First-principles data

- HF<sub>2</sub>⁻-mediated Ta–O bond scission in the Ta<sub>2</sub>O<sub>5</sub> model cluster TaO(OH)<sub>2</sub>-OTaO(OH)<sub>2</sub> in water, plus 3 explicit H2O, etchant conc. 1 M, route beginning with attachment of the incoming group to the metal: LC-ωPBE-D3(BJ)/SMD//B3LYP-D4 (remark: this method missed its lab check; the change with temperature is unreliable; rough, as its top isn't a saddle; the metal has fewer neighbors than in many solids, so may react far more easily than its film; the metal may hold too few waters; ωB97M-V's barriers on metals are below measured ones; forms with a further bridge, which can be much lower, were left out) log10 of the pseudo-first-order Eyring rate constant per bond in s⁻¹ at 80 °C and 1 mol/L etchant 0.0
- cleavage of the Ge-H bond in GeH(GeH<sub>3</sub>)<sub>2</sub>-H (Ge cluster model) by aqueous H<sub>2</sub>F<sub>3</sub>⁻, 1 M etchant, +3 explicit H2O, direct reaction, no adduct formed: LC-ωPBE-D3(BJ)/SMD//B3LYP-D4 (remark: this method missed its lab check; the change with temperature is unreliable; ωB97M-V's barriers for Ge and SiGe are far above those from measured etch rates) log10 of the pseudo-first-order Eyring rate constant per bond in s⁻¹ at 80 °C and 1 mol/L etchant -9.5
- the aqueous cleavage of the Si-O bond of SiH2(SiH3)-OH (a cluster model of silicon) by HF, 3 further explicit waters, etchant at 1 mol/L, associative path: ωB97M-V/C-PCM//B3LYP-D4 (remark: this method missed its lab check; the change with temperature is unreliable) log10 of the pseudo-first-order Eyring rate constant per bond in s⁻¹ at 80 °C and 1 mol/L etchant 1.8
- aqueous oxidation of the Si-C bond of SiF3-CH3 (a cluster model of a low-k organosilicate) by H2O2 with F⁻, nonconcerted oxidation, 3 additional explicit H₂O, 1 M preformed etchant complex: r2SCAN-D4/SMD//B3LYP-D4 (remark: this method missed its lab check; the change with temperature is unreliable) log10 of the pseudo-first-order Eyring rate constant per bond in s⁻¹ at 80 °C and 1 mol/L preassociated etchant -0.4
- the aqueous cleavage of the Ga-N bond of Ga(OH)2(H2O)-NH2 (a cluster model of GaN) by water, 3 further explicit waters, in pure water, hydrolysis: r2SCAN-D4/SMD//B3LYP-D4 (remark: this method missed its lab check; the change with temperature is unreliable; the metal has fewer neighbors than in many solids, so may react far more easily than its film; the metal may hold too few waters; ωB97M-V's barriers on metals are below measured ones) log10 of the per-bond transition state theory rate in s⁻¹ at 80 °C in pure H2O 5.7, log10 of the per-bond transition state theory rate in s⁻¹ at 160 °C in pure H2O 5.5
- aqueous etch step in which H<sub>2</sub>PO<sub>4</sub>⁻ breaks the Si-O bond of the Si(CH<sub>3</sub>)<sub>3</sub>-OSi(OH)<sub>3</sub> cluster (a model for a silylated oxide or low-k layer), 1 M etchant, +3 explicit H2O, direct reaction, no adduct formed: PBE0-D3(BJ)/SMD//B3LYP-D4 (remark: this method missed its lab check; the change with temperature is unreliable) log10 of the pseudo-first-order Eyring rate constant per bond in s⁻¹ at 80 °C and 1 mol/L etchant -6.3, log10 of the pseudo-first-order Eyring rate constant per bond in s⁻¹ at 160 °C and 1 mol/L etchant -4.6
- Ge–O bond cleavage in GeCl<sub>3</sub>-OGeH<sub>3</sub> (a cluster model of GeO<sub>2</sub>) by HF in aqueous solution, 3 additional explicit water molecules, 1 M etchant, associative mechanism: r2SCAN-D4/SMD//B3LYP-D4 (remark: this method missed its lab check; the change with temperature is unreliable) log10 of the pseudo-first-order Eyring rate constant per bond in s⁻¹ at 80 °C and 1 mol/L etchant 5.9
- Si-O bond breaking by OH⁻(aq) in a cluster model of hydrogen silsesquioxane (SiH<sub>2</sub>(OSiH<sub>3</sub>)-OSiH<sub>3</sub>), 3 additional explicit water molecules, 1 M etchant, associative mechanism: PBE0-D3(BJ)/SMD//B3LYP-D4 (remark: this method missed its lab check; the change with temperature is unreliable) log10 of the pseudo-first-order Eyring rate constant per bond in s⁻¹ at 80 °C and 1 mol/L etchant 5.0